With HSE06 on r²SCAN geometries, we obtain for a Ga atom (bonded to 4 O at 1.84 to 1.85 Å) in amorphous In-Ga-Zn-O (In:Ga:Zn = 5:1:3) (quenched structure 1, no defects) (remark: such values missed their lab check; a learned potential made the glass) a quadrupole coupling C_Q of ⁷¹Ga of 18.1 MHz.
Calculations on interstitial Ti in zinc-blende indium(III) phosphide with DD-RSH-CAM (remark: a lower state may be missing; less sure for a partly filled d or f shell; a charge may not be stable; this method missed its lab check) yield a transition level above valence band (+4/+3) of 0.01 eV and a transition level below conduction band (+4/+3) of 1.44 eV.
Calculations on the reaction cyclo[CCH2CH2CHCCH2CH2CH]* → cyclo[CCH2CH2CHCCHCH2CH]* + H* on Ir(111) with rev-vdW-DF2 yield a C-H distance in the transition state (breaking bond) of 1.51 Å, a magnitude of the transition state's imaginary frequency (rigid slab) of 734 cm-1, a net Bader charge on the adsorbate in the transition state of -0.35 e and a zero-point correction to the forward barrier of -0.11 eV.
Calculations on the bcc W(110) / 12.3 Si atoms per nm² / bcc W(110) junction (listed from the bottom up, close-packed rows parallel) with PBEsol + spin-orbit coupling + Landauer transport (remark: the same calculation in r2SCAN missed its lab check on sharp joins of pure metals; an idealized interface) yield a specific resistance of 1.90 fΩ m², a mean electron reflection probability of 58.7 % and a Landauer conductance per area of 0.3084 ×10¹⁵ S/m².
With r²SCAN with HSE06 band edges, we obtain for a substitutional vanadium impurity at the Hf site in baddeleyite-type hafnia (μ_i = μ_i(pure element) for every species) (remark: not checked against measurements) a formation energy with Fermi level in mid gap of 4.30 eV and a most stable charge with Fermi level in mid gap of -1 e.
Calculations on the reaction N2H4(g) → N2H3* + H* (dissociative adsorption; N2H3 goes to the Ga atom and H to the N atom) at two bonded surface atoms (bare Ga and bare N) on pristine GaN(112̄0) (simulation cell of area 1.14 nm²) with rev-vdW-DF2//r²SCAN+rVV10 (remark: r2SCAN+rVV10 missed its lab check on barriers) yield an activation barrier (from the adsorbed state) of 1.62 eV, a transition-state energy (relative to the separated reactants) of -0.36 eV and a reverse barrier of 1.57 eV.
Calculations on the bond scission of adsorbed AlH₃ that gives AlH₂* and H* on molybdenum (110) with rev-vdW-DF2 (remark: this method puts whole depositions too far uphill) yield a reaction energy (each species adsorbed separately) of -0.24 eV.
With HSE06 on r²SCAN+rVV10 geometries, we obtain for zinc blende ZnO with Be on 8.33% of the cation sites (stress-free, one quasi-random Zn44Be4O48 cell) (remark: not checked against measurements) an energy relative to the wurtzite phase of 21.1 meV per formula unit.